Calculated properties

| Formula | Case | Theory | Remark | Result |
|---|---|---|---|---|
| amorphous SiO2 with 4.1 OH per nm² | reaction C8H18O3P* + H2O → OctPO3H2 + OH* at a full inhibitor layer of octylphosphonic acid (bound by OctPO3H2 + OH* → PC8H18O3* + H2O; 4.1 per nm²), 1.45 nm² cell, gas at 10 Pa | transition-state theory on ωB97M-V//r2SCAN+rVV10 | r2SCAN+rVV10 missed its lab check on layers' densities and losses; a higher saddle may lie on the way; no saddle was found; one patch of a glass that a learned potential made; the loss may only thin the layer; the reference surface relaxed to a lower form; the slab has a lower form | log10 of the net rate per site in s⁻¹, ignoring competing reactions (150 °C) -5.5; log10 of the net rate per site in s⁻¹, ignoring competing reactions (250 °C) -2.4; log10 of the net rate per site in s⁻¹, ignoring competing reactions (350 °C) -0.3; log10 of the net rate per site in s⁻¹, ignoring competing reactions (450 °C) 1.2 |
| amorphous MoO3 with 4.1 OH/nm² (model of the native oxide on Mo) | reaction O-H* + Ru(tmm)(CO)3 → O-Ru(CO)3(tmm·H)* (Ru(tmm)(CO)3 = tricarbonyl(trimethylenemethane)ruthenium) at a full inhibitor layer of aniline (bound by aniline + OH* → C6H6N* + H2O; 2.7 per nm²), less one molecule per cell,, 10 Pa gas pressure, 1.46 nm² cell | transition-state theory on optB88-vdW//r2SCAN+rVV10 | not checked against measurements; a structure isn't fully relaxed; from a constrained structure, not a true saddle; one patch of a glass that a learned potential made; the product can fall back, so it assumes a further step that takes 1 s; with estimated vibrations | log10 of the net rate per site in s⁻¹, ignoring competing reactions (150 °C) -6.4; log10 of the net rate per site in s⁻¹, ignoring competing reactions (250 °C) -7.6; log10 of the net rate per site in s⁻¹, ignoring competing reactions (350 °C) -8.5 |
| hydroxylated hexagonal La2O3(0001) (10.0 OH/nm²) | reaction [C6H6N]* + Ru(EtCp)2 → EtCp* + [C6H6N]Ru(EtCp) (Ru(EtCp)2 = bis(ethylcyclopentadienyl)ruthenium) at a full inhibitor layer of aniline (bound by aniline + OH* → C6H6N* + H2O; 3.3 per nm²), less one molecule per cell,, 10 Pa gas pressure, 1.20 nm² cell | transition-state theory on ωB97M-V//r2SCAN+rVV10 | not checked against measurements; from a constrained structure, not a true saddle; the constraint may raise the top; the slab has a lower form; the surface has many forms, and lower ones may exist; the true top may be higher; with estimated vibrations | log10 of the net rate per site in s⁻¹, ignoring competing reactions (150 °C) -41.2; log10 of the net rate per site in s⁻¹, ignoring competing reactions (250 °C) -33.6; log10 of the net rate per site in s⁻¹, ignoring competing reactions (350 °C) -28.5 |
| a-HfO2 (6.7 OH/nm²) | reaction O-H* + ZrCp(NMe2)3 → O-Zr(C5H5)(NMe2)2* + HNMe2 (ZrCp(NMe2)3 = (cyclopentadienyl)tris(dimethylamido)zirconium) at a full inhibitor layer of butanethiol (bound by BuSH + OH* → C4H9S* + H2O; 3.3 per nm²), less one molecule per cell,, 10 Pa gas pressure, 1.19 nm² cell | transition-state theory on optB88-vdW//r2SCAN+rVV10 | not checked against measurements; an unconfirmed saddle; one patch of a glass that a learned potential made; the separated products may be too high; with estimated vibrations | log10 of the net rate per site in s⁻¹, ignoring competing reactions (150 °C) 4.1; log10 of the net rate per site in s⁻¹, ignoring competing reactions (250 °C) 2.9; log10 of the net rate per site in s⁻¹, ignoring competing reactions (350 °C) 1.7 |
| Si0.5Ge0.5(100) with Si–Ge dimers each carrying OH on the Si and H on the Ge, the OH alternating sides along the row | reaction Ge-H* + Ru(EtCp)2 → Ge-Ru(EtCp)* + EtCpH (Ru(EtCp)2 = bis(ethylcyclopentadienyl)ruthenium) at a full inhibitor layer of (dimethylamino)trimethylsilane (bound by SiMe3(NMe2) + H* → SiC3H9* + C2H7N; 3.3 per nm²), 10 Pa gas pressure, 1.22 nm² cell | transition-state theory on rev-vdW-DF2//r2SCAN+rVV10 | not checked against measurements; a structure isn't fully relaxed; from a constrained structure, not a true saddle; one random arrangement of the alloy; the final products' energy is unknown; with estimated vibrations | log10 of the net rate per site in s⁻¹, ignoring competing reactions (150 °C) -74.2; log10 of the net rate per site in s⁻¹, ignoring competing reactions (250 °C) -60.2; log10 of the net rate per site in s⁻¹, ignoring competing reactions (350 °C) -50.6 |
| bare (001) face of TiSi2 in the C54 structure (Strukturbericht notation) | reaction Mo(PhEt)2 → C16H19Mo* + H* (by C-H scission; Mo(PhEt)2 = bis(ethylbenzene)molybdenum), 10 Pa gas pressure, 1.57 nm² cell | transition-state theory on rev-vdW-DF2//r2SCAN+rVV10 | this method missed its lab check on sticking probabilities; a higher saddle may lie on the way; a structure isn't fully relaxed; assumes that the H is carried off; crowded by its periodic images; the adsorbed molecule has a nearly broken bond; the slab has a lower form | log10 of the net rate per site in s⁻¹, ignoring competing reactions (150 °C) 4.2; log10 of the net rate per site in s⁻¹, ignoring competing reactions (250 °C) 4.1; log10 of the net rate per site in s⁻¹, ignoring competing reactions (350 °C) 4.1; log10 of the net rate per site in s⁻¹, ignoring competing reactions (450 °C) 4.0 |
| clean copper (111) surface | reaction Ru(tmm)(CO)3 → Ru(CO)3* + tmm* (Ru(tmm)(CO)3 = tricarbonyl(trimethylenemethane)ruthenium) at a full inhibitor layer of butanoic acid (bound by nPrCOOH → C4H7O2* + ½ H2; 6.1 per nm²), 10 Pa gas pressure, 1.48 nm² cell | transition-state theory on r2SCAN+rVV10 | not checked against measurements; a surface atom is drawn up, over an unknown barrier; from a constrained structure, not a true saddle; its electronic state is in doubt; the final products' energy is unknown; the inhibitors move aside, over an unknown barrier; with estimated vibrations | log10 of the net rate per site in s⁻¹, ignoring competing reactions (150 °C) -42.0; log10 of the net rate per site in s⁻¹, ignoring competing reactions (250 °C) -34.1; log10 of the net rate per site in s⁻¹, ignoring competing reactions (350 °C) -28.7 |
| clean tungsten (110) surface | reaction Si2Cl6 → Si(SiCl3)Cl2* + Cl* at a full inhibitor layer of aniline (bound by aniline → C6H6N* + ½ H2; 2.7 per nm²), less one molecule per cell,, 10 Pa gas pressure, 1.48 nm² cell | transition-state theory on rev-vdW-DF2//r2SCAN+rVV10 | not checked against measurements; other bonds change too; with estimated vibrations | log10 of the net rate per site in s⁻¹, ignoring competing reactions (250 °C) 4.1; log10 of the net rate per site in s⁻¹, ignoring competing reactions (400 °C) 4.1; log10 of the net rate per site in s⁻¹, ignoring competing reactions (550 °C) 3.5 |
| pristine TiN(100) | reaction Ru(EtCp)(NC4H4) → C11H12NRu* + H* (by C-H scission, on the surface's metal atoms; Ru(EtCp)(NC4H4) = (ethylcyclopentadienyl)(pyrrolyl)ruthenium) at a full inhibitor layer of aniline (bound by aniline → C6H6N* + ½ H2; 4.5 per nm²), less one molecule per cell,, 10 Pa gas pressure, 1.78 nm² cell | transition-state theory on r2SCAN+rVV10 | not checked against measurements; assumes that the H is carried off; other bonds change too; with estimated vibrations | log10 of the net rate per site in s⁻¹, ignoring competing reactions (150 °C) -5.7; log10 of the net rate per site in s⁻¹, ignoring competing reactions (250 °C) -4.8; log10 of the net rate per site in s⁻¹, ignoring competing reactions (350 °C) -4.2 |
| a-Al2O3 (7.2 OH/nm²) | reaction O-H* + InCp → O-In* + CpH (InCp = (cyclopentadienyl)indium) at a full inhibitor layer of (dimethylamino)trimethylsilane (bound by SiMe3(NMe2) + H* → SiC3H9* + C2H7N; 2.7 per nm²), less one molecule per cell,, 10 Pa gas pressure, 1.11 nm² cell | transition-state theory on optB88-vdW//r2SCAN+rVV10 | not checked against measurements; one patch of a glass that a learned potential made; the slab has a lower form; with estimated vibrations | log10 of the net rate per site in s⁻¹, ignoring competing reactions (150 °C) 4.0; log10 of the net rate per site in s⁻¹, ignoring competing reactions (250 °C) 3.5; log10 of the net rate per site in s⁻¹, ignoring competing reactions (350 °C) 3.1 |
| wurtzite CoO(0001) with 5.7 bridging OH per nm² (a model of cobalt's native oxide) | reaction O-H* + HfCp(NMe2)3 → O-Hf(C5H5)(NMe2)2* + HNMe2 (HfCp(NMe2)3 = (cyclopentadienyl)tris(dimethylamido)hafnium), 1.40 nm² cell, gas at 10 Pa | transition-state theory on r2SCAN+rVV10 | this method missed its lab check on sticking probabilities; an upper limit; includes a rearrangement of the surface; no saddle was found | log10 of the net rate per site in s⁻¹, ignoring competing reactions (150 °C) 4.1; log10 of the net rate per site in s⁻¹, ignoring competing reactions (250 °C) 4.1; log10 of the net rate per site in s⁻¹, ignoring competing reactions (350 °C) 4.0; log10 of the net rate per site in s⁻¹, ignoring competing reactions (450 °C) 4.0 |
| clean ruthenium (0001) surface | reaction [C8H18O3P]H* + Ru(EtCp)2 → [C8H18O3P]Ru(EtCp)* + EtCpH (Ru(EtCp)2 = bis(ethylcyclopentadienyl)ruthenium) at a full inhibitor layer of octylphosphonic acid (bound by OctPO3H2 → PC8H18O3* + ½ H2; 5.7 per nm²), less one molecule per cell,, 10 Pa gas pressure, 1.57 nm² cell | transition-state theory on rev-vdW-DF2//r2SCAN+rVV10 | not checked against measurements; a higher saddle may lie on the way; a product has no bond to the surface, and might desorb; an inhibitor lifts off the surface, over an unknown barrier; an unconfirmed saddle; the product can fall back, so it assumes a further step that takes 1 s; the reference layer relaxed to a lower form; the separated products may be too high; with estimated vibrations | log10 of the net rate per site in s⁻¹, ignoring competing reactions (150 °C) -37.1; log10 of the net rate per site in s⁻¹, ignoring competing reactions (250 °C) -32.7; log10 of the net rate per site in s⁻¹, ignoring competing reactions (350 °C) -27.4 |
| amorphous WO3 with 4.1 OH per nm² (a model of tungsten's native oxide), carrying the product of O-H* + Mo(cht)(CO)3 → O-Mo(CO)3(cht·H)* | reaction Mo(CO)3(cht·H)* + H2 → Mo(CO)2(cht·H)(H2)* + CO, 1.46 nm² cell, gas at 10 Pa | transition-state theory on r2SCAN+rVV10 | not checked against measurements; one patch of a glass that a learned potential made; the precursor's own reaction is doubtful; with estimated vibrations | log10 of the net rate per site in s⁻¹, ignoring competing reactions (150 °C) -12.7; log10 of the net rate per site in s⁻¹, ignoring competing reactions (250 °C) -9.4; log10 of the net rate per site in s⁻¹, ignoring competing reactions (350 °C) -7.2; log10 of the net rate per site in s⁻¹, ignoring competing reactions (450 °C) -5.5 |
| clean molybdenum (110) surface | reaction MoO2Cl2 → MoO2Cl* + Cl* at a full inhibitor layer of phenylphosphonic acid (bound by PhPO3H2 → PC6H6O3* + ½ H2; 2.0 per nm²), 10 Pa gas pressure, 1.54 nm² cell | transition-state theory on r2SCAN+rVV10 | not checked against measurements; an unconfirmed saddle; other bonds change too; the product can fall back, so it assumes a further step that takes 1 s; with estimated vibrations | log10 of the net rate per site in s⁻¹, ignoring competing reactions (250 °C) -5.3; log10 of the net rate per site in s⁻¹, ignoring competing reactions (400 °C) -4.1; log10 of the net rate per site in s⁻¹, ignoring competing reactions (550 °C) -3.4 |
| bare TaN(100), cubic phase, distorted | reaction Hf(OiPr)4 → Hf(OiPr)3* + OiPr* (Hf(OiPr)4 = tetraisopropoxohafnium), 10 Pa gas pressure, 1.54 nm² cell | transition-state theory on r2SCAN+rVV10 | this method missed its lab check on sticking probabilities; a structure isn't fully relaxed; the ideal slab's distortion is peculiar to this cell; the product can fall back, so it assumes a further step that takes 1 s; with estimated vibrations | log10 of the net rate per site in s⁻¹, ignoring competing reactions (150 °C) -9.3; log10 of the net rate per site in s⁻¹, ignoring competing reactions (250 °C) -7.6; log10 of the net rate per site in s⁻¹, ignoring competing reactions (350 °C) -6.5; log10 of the net rate per site in s⁻¹, ignoring competing reactions (450 °C) -5.7 |
| clean iridium (111) surface | reaction Ru(tmm)(CO)3 → C7H5O3Ru* + H* (by C-H scission; Ru(tmm)(CO)3 = tricarbonyl(trimethylenemethane)ruthenium) at a full inhibitor layer of aniline (bound by aniline → aniline*; 1.3 per nm²), less one molecule per cell,, 10 Pa gas pressure, 1.59 nm² cell | transition-state theory on r2SCAN+rVV10 | not checked against measurements; assumes that the H is carried off; with estimated vibrations | log10 of the net rate per site in s⁻¹, ignoring competing reactions (150 °C) 4.2; log10 of the net rate per site in s⁻¹, ignoring competing reactions (250 °C) 4.2; log10 of the net rate per site in s⁻¹, ignoring competing reactions (350 °C) 4.1 |
| a-InGaZnO4 (6.9 OH/nm²) | reaction [C6H6N]* + Ru(tmm)(CO)3 → [C6H6N]Ru(tmm)(CO)2* + CO (Ru(tmm)(CO)3 = tricarbonyl(trimethylenemethane)ruthenium) at a full inhibitor layer of aniline (bound by aniline + OH* → C6H6N* + H2O; 4.3 per nm²), 10 Pa gas pressure, 1.16 nm² cell | transition-state theory on optB88-vdW//r2SCAN+rVV10 | not checked against measurements; from a constrained structure, not a true saddle; one patch of a glass that a learned potential made; the final products' energy is unknown; the slab has a lower form; with estimated vibrations | log10 of the net rate per site in s⁻¹, ignoring competing reactions (150 °C) -39.2; log10 of the net rate per site in s⁻¹, ignoring competing reactions (250 °C) -31.8; log10 of the net rate per site in s⁻¹, ignoring competing reactions (350 °C) -26.8 |
| clean rhodium (111) surface | reaction Ru(EtCp)2 → C14H17Ru* + H* (by C-H scission; Ru(EtCp)2 = bis(ethylcyclopentadienyl)ruthenium) at a full inhibitor layer of aniline (bound by aniline → C6H6N* + ½ H2; 3.0 per nm²), less one molecule per cell,, 10 Pa gas pressure, 0.99 nm² cell | transition-state theory on optB88-vdW//r2SCAN+rVV10 | not checked against measurements; assumes that the H is carried off; its electronic state is in doubt; r2SCAN+rVV10's magnetism here may be an artefact; with estimated vibrations | log10 of the net rate per site in s⁻¹, ignoring competing reactions (150 °C) 4.2; log10 of the net rate per site in s⁻¹, ignoring competing reactions (250 °C) 4.1; log10 of the net rate per site in s⁻¹, ignoring competing reactions (350 °C) 4.0 |
| hydroxylated rutile SnO2(110), with 4.7 terminal OH and 4.7 bridging OH per nm² | reaction O-[C3H9Si]* + HfCl4 → O-HfCl3* + [C3H9Si]Cl at a full inhibitor layer of (dimethylamino)trimethylsilane (bound by SiMe3(NMe2) + H* → SiC3H9* + C2H7N; 2.3 per nm²), 10 Pa gas pressure, 1.29 nm² cell | transition-state theory on HSE06-D3(BJ)//r2SCAN+rVV10 | not checked against measurements; from a constrained structure, not a true saddle; sensitive to the slab's thickness; the top may be a constrained point on the way into the layer; with estimated vibrations | log10 of the net rate per site in s⁻¹, ignoring competing reactions (150 °C) -11.2; log10 of the net rate per site in s⁻¹, ignoring competing reactions (250 °C) -9.2; log10 of the net rate per site in s⁻¹, ignoring competing reactions (350 °C) -7.9 |
| Si(100)-(2×1):H with one H per dimer atom | reaction Si-H* + MoO2Cl2 → Si-MoO2Cl* + HCl (with one of its O inserted into a bond of the surface), 10 Pa gas pressure, 1.18 nm² cell | transition-state theory on HSE06-D3(BJ)//r2SCAN+rVV10 | r2SCAN+rVV10 missed its lab check on sticking probabilities; a lower, reacted state exists; a spin crossing wasn't calculated; a structure isn't fully relaxed; other bonds change too; the saddle may be that of another motion; with estimated vibrations | log10 of the net rate per site in s⁻¹, ignoring competing reactions (150 °C) -5.7; log10 of the net rate per site in s⁻¹, ignoring competing reactions (250 °C) -4.5; log10 of the net rate per site in s⁻¹, ignoring competing reactions (350 °C) -3.7; log10 of the net rate per site in s⁻¹, ignoring competing reactions (450 °C) -3.1 |
| (0001) face of beta-Si3N4 with a mixed termination of 6.0 Cl and 6.0 NH per square nanometre | reaction N-H* + HfCp(NMe2)3 → N-Hf(C5H5)(NMe2)2* + HNMe2 (HfCp(NMe2)3 = (cyclopentadienyl)tris(dimethylamido)hafnium), 10 Pa gas pressure, 1.50 nm² cell | transition-state theory on HSE06-D3(BJ)//r2SCAN+rVV10 | r2SCAN+rVV10 missed its lab check on sticking probabilities; a higher saddle may lie on the way; an unconfirmed saddle; an upper limit; the final products' energy is unknown; the product isn't quite the equation's; with estimated vibrations | log10 of the net rate per site in s⁻¹, ignoring competing reactions (150 °C) -39.4; log10 of the net rate per site in s⁻¹, ignoring competing reactions (250 °C) -33.1; log10 of the net rate per site in s⁻¹, ignoring competing reactions (350 °C) -28.8; log10 of the net rate per site in s⁻¹, ignoring competing reactions (450 °C) -25.7 |